DFT results

Within rev-vdW-DF2, the reaction PtO(MeCp)* → PtO* + (MeCp)* on Pt(111) (remark: the barrier may be far too high, as the path may not begin at the reactant's lowest pose) is found to have a Pt-C distance in the transition state (breaking bond) of 2.56 Å, a magnitude of the transition state's imaginary frequency (rigid slab) of 154 cm-1, a net Bader charge on the adsorbate in the transition state of 0.11 e and a zero-point correction to the forward barrier of -0.03 eV.